Calculated properties

| crystal | space group | case | functional | work function [eV] |
|---|---|---|---|---|
| Ca₂Zn₆Ga(10-10) surface | P-3m1 | top layer Zn, then Ca | r²SCAN | 2.89 |
| Sc3RuZn2 | P4/mmm | (100) surface, ending in half a plane of Sc over RuZn2 | r²SCAN | 3.15 |
| La2Co3NiP4 | P-4m2 | (101) surface, ending in 2 La over NiP | r²SCAN | 1.94 |
| Cu₂TiS₄(011) surface | Imma | top layer a half-occupied layer of Cu, then Cu and S | r²SCAN | 5.71 |